First-principles data

[r²SCAN+rVV10] TlGa₁₁Sb₁₂ in P3m1, no. 156, (101̄0) facet: surface energy = 0.74 J m-2
[r²SCAN+rVV10] Be2TeSe in P41212: mean atomic volume = 20.5 Å^3/atom
[DFT (r2SCAN)] WPt3 in Cm, (10-1) surface: surface energy = 2.44 J m-2
[r²SCAN+rVV10] Li₂CdSiSe₄ in Pmn2₁, no. 31, (010) facet, against: water: semilocal ionization energy = 5.95 eV, semilocal electron affinity χ = E_vac − EC = 3.33 eV
[DFT (r2SCAN)] Gd₂IrO₆ in P321, no. 150: magnetization M = 0.00 μB per atom
[r²SCAN+rVV10] CuZnTaTe₄ in I222, no. 23, neutral V_Te defect: net moment change per monovacancy (ΔM_vac) = 0.00 μ_B
[DFT (r2SCAN)] Ac₃Ru₄Ge₁₃ in Pm3̄n, no. 223, (211) facet (remark: perhaps lowered by a distortion): surface energy = 0.97 J m-2
[DFT (r2SCAN)] AcAl₂ in Imma, no. 74: root-mean-square Fermi speed ⟨v_F²⟩^(1/2) = 4.24 10⁵ m/s, ωp,a = 2.82 eV, Drude plasma frequency for E ∥ b = 2.71 eV, unscreened plasma frequency along c = 3.08 eV
[hybrid DFT (HSE06)] MgInAsTe in Pca2₁, no. 29: calculated minimum direct band gap = 1.83 eV, bandgap calculated with spin–orbit coupling (SOC) = 1.65 eV
[DFT (r2SCAN)] Tb₄Al₁₃ in Im3̄m, no. 229: theoretical density = 4.94 g/cm3, decomposition energy (negative if stable) = 57 meV per atom, electronic DOS g(EF) = 0.33 per eV per atom
[DFT (r2SCAN)] Y₃Pd₂ in P4/mbm, no. 127: rigidity modulus = 9 GPa, Young's modulus (Y) = 26 GPa
[r²SCAN+rVV10] beryllium telluride in P6₃mc, no. 186, (213̄0) facet: surface energy = 0.60 J m-2
[DFT (r2SCAN)] RbHfAsSe in P2₁/m, no. 11: calculated bandgap = 0.62 eV
[DFT (r2SCAN)] ScWOs in Imma: mean atomic volume = 17.4 Å^3/atom
[HSE06, as a correction to r²SCAN+rVV10] Ga(OH)₂F in P2₁/c, no. 14, (001) facet: HSE06 ionisation potential (IP) = 8.12 eV, EA (HSE06) = 1.98 eV
[hybrid DFT (HSE06)] Bi8In3IrTa3SbO28 in P1: ΔEf = -1.66 eV per atom
[hybrid DFT (HSE06)] LiCuGa₂O₄ in P2₁, no. 4: magnetization M = 0.00 μB per atom
[r²SCAN+rVV10] Si₂O₃Cl₂ in I2₁3, no. 199: magnetization M = 0.00 μB per atom
[DFT (r2SCAN)] K₄Cu₂Te₂S in C2/c, no. 15: mean atomic volume = 34.9 Å^3/atom
[DFT (r2SCAN)] sodium lanthanum titanate in Cmcm, no. 63: r2SCAN electronic dielectric constant = 5.81
[r²SCAN+rVV10] Cs₂AgTaTeS₃ in Cc, no. 9: theoretical density = 4.73 g/cm3, decomposition energy (negative if stable) = 45 meV per atom, E_coh = 4.24 eV per atom
[DFT (r2SCAN)] Cd₂Al₂O₅ in Cc, no. 9, (301) facet: surface energy = 1.26 J m-2
[DFT (r2SCAN)] NiPtP₄ in Pna2₁, no. 33: rigidity modulus = 125 GPa, Young's modulus (Y) = 302 GPa
[DFT (r2SCAN)] CaO in P63/mmc: theoretical density = 3.38 g/cm3, decomposition energy (negative if stable) = 70 meV per atom, E_coh = 5.61 eV per atom; vs expt.: CaO (Fm-3m): cohesive energy 1062.5 kJ/mol, or 5.506 eV per atom (298.15 K, enthalpy of atomisation at 298 K); CaO (cubic, Fm-3m): density 3.34 g/cm³ (298 K)